* Cmc21 Ag2GeS3(100) on P-421m BaS3(100): r2SCAN+rVV10 work of separation 0.36 J/m², shortest distance across 2.59 Å, interface dipole 0.35 eV